Formula; Space group; Case; Functional; Result
Sc8As2SeS5; #71; -; r²SCAN; "volumetric mass density 4.117 g/cm^3; average nearest-neighbor distance 2.641 Å; cell length a 7.528 Å; length of lattice vector b 7.534 Å; lattice constant c 10.65 Å; Se–neighbour distance averaged over the 6 closest atoms 2.716 Å"
IrCo6Pt; P-6m2; neutral Pt-on-Co antisite (site 1 of 2), 24-atom cell; HSE06; "density of states within about 0.4 eV of the Fermi energy 0.310 states/eV per atom; spin polarization around the Fermi energy -36.34 %; largest single-site spin moment (m_max) 2.239 μ_B"
Ti2CN; #2; -; r²SCAN; "cell length a 3.026 Å; length of lattice vector b 5.240 Å; lattice constant c 7.997 Å"
intermetallic PdIn2(111); #225; 18.3 Å slab; r²SCAN; vacuum work function 4.09 eV
intermetallic Co2Pt; #62; Co_Pt (q = 0) center, cobalt-rich, 24 atoms/cell; r²SCAN; defect formation enthalpy ΔH_f 0.09 eV
intermetallic Cr9CoIr2; #71; -; PBEsol+DMFT; computed E_gap 0.00 eV
BeTlCl3 (beryllium thallium chloride); #12; (110) surface plane, 13.5 Å slab; HSEsol; ionisation energy 7.72 eV
columbite titanium dioxide; -; Lu_Ti center, substituted fraction x = 1/16; PET-OMat-S (machine-learned potential); ΔE_sub -0.01 eV